Computed values

Tetrakis(dimethylamido)hafnium adsorbed on a full inhibitor layer of octylphosphonic acid (bound by OctPO3H2 + OH* → PC8H18O3* + H2O; 4.1 per nm²) on amorphous SiO₂ surface bearing 4.1 OH groups per nm² (1.45 nm² supercell) was studied in r2SCAN+rVV10 (remark: not checked against measurements; one patch of a glass that a learned potential made; the slab has a lower form), where its adsorption energy of the intact molecule, negative when bound equals -0.80 eV.
Within transition-state theory on r2SCAN+rVV10, tetrakis(dimethylamido)hafnium adsorbed on a full inhibitor layer of benzotriazole (bound by benzotriazole + OH* → C6H4N3* + H2O; 4.2 per nm²) on amorphous HfO₂ surface bearing 6.7 OH groups per nm² (1.19 nm² supercell) (remark: not checked against measurements; one patch of a glass that a learned potential made; with estimated vibrations) is found to have an Arrhenius parameter Ea of molecular desorption at 250 °C of 0.74 eV, a log10 of the pre-exponential for desorption of the adsorbed molecule without reaction, in s⁻¹, at 250 °C of 19.1, a log10 of the molecular desorption rate constant in s⁻¹ at 150 °C of 10.2, a log10 of the molecular desorption rate constant in s⁻¹ at 250 °C of 11.9 and a log10 of the molecular desorption rate constant in s⁻¹ at 350 °C of 13.1.
Within transition-state theory on optB88-vdW//r2SCAN+rVV10, the reaction [C4H10O3P]H* + MoF6 → [C4H10O3P]MoF5* + HF at a full inhibitor layer of butylphosphonic acid (bound by BuPO3H2 → PC4H10O3* + ½ H2; 5.4 per nm²) on clean W(110) (at a gas pressure of 10 Pa, in a 1.48 nm² simulation cell) (remark: not checked against measurements; an unconfirmed saddle; each molecule is taken to wait as the bound ion; its electronic state is in doubt; with estimated vibrations) is found to have a log10 of the probability of reaction per gas-surface collision at 400 °C of 0.0.
Within rev-vdW-DF2//r2SCAN+rVV10, the reaction MoO2Cl2 → MoO2Cl* + Cl* at a full inhibitor layer of 1,2-ethanedithiol (bound by ethanedithiol → C2H5S2* + ½ H2; 3.4 per nm²) on bare TiN(100) (1.78 nm² cell) (remark: not checked against measurements; the inhibitors move aside, over an unknown barrier; the reference layer relaxed to a lower form) is found to have an energy of the adsorbed products relative to the separated reactants of -0.90 eV.